formula & space group & theory & remark & result \\
\hline
Sr2Cu3O4Cl2 & I4/mmm & r²SCAN+rVV10 & the magnetic order is undecided & net magnetization 0.09 μB per atom \\
ThGeTe4 & Cmc21 & DFT-HSE06 & - & calculated energy band gap 1.22 eV \\
Mn3O4 & I41/amd & a study of an altermagnet's splitting in HSE06 (with r²SCAN+U+rVV10's k-mesh correction) & from a coarse k-mesh & average altermagnetic spin splitting (HSE06) 0.037 eV \\
Rb2LiMgCl5 & P4/mmm & r²SCAN+rVV10 & - & net magnetization 0.00 μB per atom \\
NiFe2VO6 & C2 & DFT-r2SCAN & - & volume 9.8 Å³/atom \\
Cs2PuCl6 & P-3m1 & r²SCAN+rVV10 & - & largest site-resolved magnetic moment 3.85 μ_B; saturation magnetisation μ_0M_s 0.16 T; energy advantage of parallel spin alignment over the best alternative arrangement 1 meV per magnetic atom \\
Ba2Ca5Ir3N8 & P4mm & DFT-r2SCAN & - & enthalpy of formation -0.65 eV per atom \\
Rb2CuAuCl6 & I4/mmm & r²SCAN+rVV10 & - & enthalpy of formation -1.36 eV per atom \\
Y2FeRh3 & P6_3/mmc & DFT-r2SCAN & - & volume 17.5 Å³/atom \\
Ag2PdF6 & P-31m & DFT-HSE06 & - & calculated energy band gap 2.22 eV \\
KSiBO4 & P31c & DFT-r2SCAN & - & net magnetization 0.00 μB per atom \\
PuPdSn & P-62m & DFT-PBE & - & enthalpy of formation -0.60 eV per atom \\